Task: estimate the HISS result for the (010) surface of Al2MnWO8 (space group Cmmm) (9.7 Å film) (remark: doubtful: it includes the strain energy of another functional's geometry).
Answer: surface energy 0.41 J/m²